Compound	Space group	Case	Functional	Remark	Result
CoCu4Al5	C2/m	-	MS0	-	D(E) averaged from about 0.2 eV below to about 0.2 eV above E_F 0.317 states/eV per atom
hexagonal WC	P-6m2	S substituting for C, 1 in 18	r2SCAN+D3(BJ)+SOC	-	D(E) averaged from about 0.4 eV below to about 0.4 eV above E_F 0.114 states/eV per atom
monoclinic Mn2CrCo6Ge3	C2/m	-	PET-OMat-S (machine-learned potential)	-	formation energy -0.15 eV atom⁻¹
Sc4BiAsSe2	P2/m	neutral Sc vacancy (next to 1 As, 2 Bi and 3 Se), 32-atom cell	HSE	-	D(E) averaged from about 0.4 eV below to about 0.4 eV above E_F 0.306 states/eV per atom
(010)-oriented monoclinic K2HgCl4 surface	C2/m	4.2 Å film	HSE	-	ionization potential 7.87 eV
(110)-oriented tetragonal Ti4FePd3 surface	P4/mmm	4.0 Å film	r²SCAN	doubtful	D(E) averaged from about 0.2 eV below to about 0.2 eV above E_F 0.919 states/eV per atom; spin polarization around the Fermi energy 17.66 %; maximum site-projected spin moment 2.144 μB
tetragonal TiPt8	I4/mmm	Lu at the Pt position (next to 10 Pt and 2 Ti), 1 in 24	MS-PBEl	doubtful: it includes the strain energy of another functional's geometry	substitution energy -2.18 eV
Ir3Ni4	I4/mmm	Ru substituting for Ir (next to 8 Ir and 4 Ni), 1 in 15	PET-OMat-S (machine-learned potential)	-	substitution energy 0.00 eV
CaBiBS4	C2/m	-	TASK	doubtful	directionally averaged hole effective mass (harmonic mean) 0.655 m_e
orthorhombic MnFeAl2	Cmcm	neutral Al antisite on the Fe site, 32-atom cell, from the pure elements	GGA-PBEsol	-	ΔE_f 1.16 eV
Pb4Se3Te	P4/mmm	(110) surface, 15.5 Å film	GGA-PBEsol	-	electron affinity χ 4.06 eV
(101)-oriented tetragonal TiZn surface	P4/mmm	4.5 Å film	GGA-PBEsol	-	work function 4.35 eV
orthorhombic LiAlSi2O6	C222	Ge at the Al position, 1 in 4	optB88-vdW	-	computed widest gap in the density of states around E_F 3.118 eV; computed occupied-unoccupied gap 0.196 eV
cubic VIr3	Pm-3m	In at the Ir position, 1 in 24	r²SCAN	-	substitution energy 1.40 eV
Rb3AuSn4	Pmmn	(100) surface, 10.6 Å film	r²SCAN	-	γ_surf 0.29 J/m^2
tetragonal LaRh2PtB	P4/mmm	neutral Pt vacancy, 30-atom cell	HSE	-	D(E) averaged from about 0.4 eV below to about 0.4 eV above E_F 0.170 states/eV per atom
Hf4ZrS6Se4	P3m1	As substituting for Se (site 2 of 4), 1 in 12	r2SCAN+D3(BJ)	-	length of lattice vector a 3.682 Å; lattice constant c 29.83 Å; average nearest-neighbor distance at the 3-coordinate dopant site 2.678 Å; volume change per atom -0.867 %
orthorhombic TaAlCo2Cu2	Imm2	-	PET-OMat-S (machine-learned potential)	-	volume 12.7 Å3/atom
(010)-oriented monoclinic Sc3PTe surface	P21/m	5.8 Å film	GGA-PBEsol	-	D(E) averaged from about 0.2 eV below to about 0.2 eV above E_F 1.144 states/eV per atom
orthorhombic AuHS	Aem2	neutral S antisite on the Au site, 48-atom cell	r2SCAN+D4	doubtful	computed widest gap in the density of states around E_F 2.107 eV
(010)-oriented monoclinic K2N2F surface	C2/m	7.6 Å film	r²SCAN	-	γ_surf 0.32 J/m^2
monoclinic ordered CdS0.2Te0.6Se0.2	Pm	-	r²SCAN	-	volume 31.9 Å3/atom
rhombohedral La2PtSe	R-3m	-	r²SCAN	-	D(E) averaged from about 0.2 eV below to about 0.2 eV above E_F 0.611 states/eV per atom
(11-20)-oriented rhombohedral ordered Zr0.5Ti0.5C surface	R-3m	9.5 Å film	r2SCAN+rVV10	-	D(E) averaged from about 0.2 eV below to about 0.2 eV above E_F 0.257 states/eV per atom